First-principles data

Pb₄Ho₃ScO₁₄ in R-3m was studied in DFT (r2SCAN), where its volume per atom equals 13.4 Å³/atom.
Within r²SCAN+D4, VSbO₄ in C2/c is found to have a theoretical density of 5.07 g/cc and an E_hull (compound itself excluded from the hull) of 82 meV per atom. Experimentally, VSbO4 (P42/mnm) has a density of 5980 kg/m³.
Ta₅Fe₅Ru₅Ga₃Al₂ in P4/nmm was studied in DFT (r2SCAN), where its modulus of rigidity (G) equals 122 GPa and its Young's modulus of elasticity equals 304 GPa.
Mn₂Fe₈Hg₃ in P-4m2 was studied in DFT (r2SCAN), where its theoretical density equals 9.95 g/cc, its E_hull (compound itself excluded from the hull) equals 64 meV per atom, its E_coh equals 3.41 eV/atom and its N(E_F) equals 0.65 per eV per atom.
ScInSe₂ in R-3m was studied in HSE06+D3, where its formation energy equals -1.36 eV/atom.
Li₆UHf₂N₆ in P-31m was studied in DFT (r2SCAN), where its volume per atom equals 10.5 Å³/atom.
Within DFT (r2SCAN), Li₂ThGe₂ in I4/mmm is found to have a bulk elastic modulus of 62 GPa.
ordered Ge₀.₄Si₀.₆ in P4₁2₁2 was studied in hybrid DFT (HSE06), where its calculated smallest direct band-gap energy E_g,dir equals 2.36 eV and its bandgap calculated with spin–orbit coupling (SOC) equals 1.87 eV.
Within hybrid DFT (HSE06), TlBi₂GaO₆ in Pcc2 is found to have a calculated E_g of 2.19 eV.
BiNb₂SbO₈ in P2₁ was studied in DFT (r2SCAN), where its volume per atom equals 13.8 Å³/atom.
Within DFT (r2SCAN), InZr2N3 in R-3m is found to have a theoretical density of 6.46 g/cc, an E_hull (compound itself excluded from the hull) of 55 meV per atom, an E_coh of 6.05 eV/atom and a N(E_F) of 0.05 per eV per atom.
The (114) surface of LaAcCoAlO6 in P42/mmc (no spin) was studied in DFT (r2SCAN), where its E_surf equals 2.09 J/m^2.